DFT results

formula & system & method & remark & electric quadrupole coupling constant C_Q of the O-17 nucleus [MHz] \\
\hline
amorphous form of InGaZnO$_{4}$ & O atom (bonded to 2 In and 2 Zn; 3.69 Å from the defect) at an O vacancy (charge 0; the missing O was bonded to 3 In and 1 Zn; nearest metals Zn at 1.6 Å, In at 2.0 Å, In at 2.3 Å, In at 2.5 Å and Zn at 3.0 Å) & LAK on r2SCAN geometries & such values missed their lab check; a learned potential made the glass & -2.86 \\